DFT results

When the (100) surface plane of MnBaAs2O8 (space group C2/m) (12.1-Å-thick slab) is calculated with r2SCAN+rVV10 (remark: not the ground state), the surface energy is 1.5 J/m². When the point defect Bi_Sb in GaTi3Zr3Sb2 (space group P-62m) (1 in every 6 substituted) is calculated with MS0 (remark: doubtful: it includes the strain energy of another functional's geometry), the substitution energy is 0.9 eV. We ran LDA on the (110) surface plane of Al7Ag3 (space group C2/m) (11.5-Å-thick slab) and found that its density of states within about 0.2 eV of the Fermi level is 0.379 states/eV per atom. We ran HSE06 on the (110) surface plane of ordered ZrIn0.5Al0.5 (space group Pmmm) (7.5-Å-thick slab) and found that its computed band gap is 0.0 eV. We ran r2SCAN on Sb6Se4S2Te3 (space group P-1) and found that its hole mass (harmonic mean over directions) is 0.425 m_e. When the (101) surface of Fe3B2 (space group P4/mbm) (6.3 Å film) is calculated with r2SCAN (remark: doubtful), the surface energy is 3.0 J/m². We ran HSE06 on Si substituting for O (site 1 of 2) in MgTa2O6 (space group P42/mnm) (1 in 24) and found that its lattice constant a is 4.772 Å, its lattice constant c is 9.305 Å, its mean distance from the doped site to its 3 nearest neighbours is 2.241 Å and its change in volume per atom is 3.330 %. When the (010) surface of PtSeTe (space group C2/m) (4.0 Å film) is calculated with r2SCAN, the work function is 4.3 eV. When the (11-20) surface plane of Ga2NbZr3C2 (space group P3m1) (4.9-Å-thick slab) is calculated with r2SCAN+D3(BJ)+SOC, the density of states within about 0.2 eV of the Fermi level is 0.628 states/eV per atom. When the (11-20) surface of KCuTe (space group P63/mmc) (11.0 Å film) is calculated with LDA, the ionization potential is 4.1 eV. When the point defect Pb_Bi (site 1 of 4) in BiBr (space group P-1) (1 in every 16 substituted) is calculated with HSE06+D3(BJ) (remark: doubtful: it includes the strain energy of another functional's geometry), the substitution energy is 0.0 eV. When the (10-10) surface plane of SnAuGd (space group P6_3mc) (4.0-Å-thick slab) is calculated with HISS, the work function is 4.5 eV.